formula  symmetry  case  functional  result
Sc5SiSe5  C2/m  -  PBEsol  average volume per atom 21.2 A^3/atom
(100) strontium dioxide surface  No. 63  10.3 Å slab  PBEsol  valence band maximum below the vacuum level 4.04 eV